First-principles data

Calculations on Al-site Sn (Sn_Al) in aluminum niobate (Pbcn) (on 1 of 8 sublattice sites) with PBEsol (remark: doubtful: the moment doesn't fit the electron count, so bands are partly filled on this k-mesh) yield a total magnetization of the cell of 0.673 μ_B and a maximum local spin moment of 0.108 μ_B.